formula & space group & method & bulk elastic modulus [GPa] \\
\hline
W$_{5}$Fe & #123 & HSE06 hybrid DFT & 286 \\
Y$_{3}$RhZn$_{2}$ & #123 & HSE06 hybrid DFT & 73 \\
CsK$_{2}$InCl$_{6}$ & #146 & GGA-PBEsol & 16 \\
Ca$_{4}$BiTe$_{2}$Br & #139 & PBEsol+D3 & 41 \\
Y$_{2}$ZrAs$_{3}$ & #139 & GGA-PBEsol & 97 \\
Mg2Ni3As & R-3m & SevenNet-0 (machine-learned potential) & 114 \\
AuSbO$_{2}$ & #11 & GGA-PBEsol & 48 \\
Sc$_{2}$BiSe & #166 & rev-vdW-DF2 & 71 \\
MgSc$_{2}$HfO$_{6}$ & #146 & GGA-PBEsol & 171 \\
Cd2Sn2As2BiSb & C2 & PET-MAD-S 1.6 (machine-learned potential) & 45 \\
BaCuIn & #187 & PET-MAD-S 1.6 (machine-learned potential) & 37 \\
MgCdSTe & #160 & r2SCAN meta-GGA & 46 \\
ZrMoGeS$_{6}$ & #156 & rVV10 & 43 \\
Ga$_{3}$SbN$_{3}$As & #156 & GGA-PBEsol & 118 \\
Ca2AgAuCu2Si4 & C222 & HSE06 hybrid DFT & 91 \\
KYIn$_{2}$I$_{3}$Cl$_{3}$ & #1 & PET-OMAD-S (machine-learned potential) & 13 \\
BaIrNiCu & #160 & MACE-MPA-0 (machine-learned potential) & 78 \\
Mg$_{2}$AgInSe$_{4}$ & #8 & PET-MAD-S 1.6 (machine-learned potential) & 44 \\
Cs3Li3P2 & R-3m & GGA-PBEsol & 17 \\
CsRbP$_{2}$F$_{8}$ & #5 & r2SCAN meta-GGA & 15 \\
V$_{2}$TaSn & #63 & GGA-PBEsol & 173 \\
CsNa$_{2}$LaBr$_{6}$ & #146 & PET-OMat-S (machine-learned potential) & 11 \\
CuSiAsS & #160 & GGA-PBEsol & 87 \\
ordered RhSn$_{1.5}$Si$_{0.5}$ & #42 & GGA-PBEsol & 138 \\
Al$_{4}$As$_{2}$PSb & #82 & PET-OMAD-S+D3(BJ) (machine-learned potential) & 71 \\
Ti$_{2}$RuZn & #123 & GGA-PBEsol & 169 \\
CaSc$_{2}$Ru & #123 & PET-OMat-S (machine-learned potential) & 54 \\
Mg3La3Sc3CdIn2 & Imm2 & MACE-MPA-0 (machine-learned potential) & 50 \\
Y$_{4}$Te$_{3}$Se$_{4}$ & #12 & MACE-MPA-0 (machine-learned potential) & 42 \\
SnZrI$_{4}$Cl$_{2}$ & #2 & CAM-B3LYP & 11 \\
Ag$_{2}$TaAsO$_{6}$ & #2 & SevenNet-l3i5 (machine-learned potential) & 56 \\
SrYZn2Ga2 & P-3m1 & GGA-PBEsol & 57 \\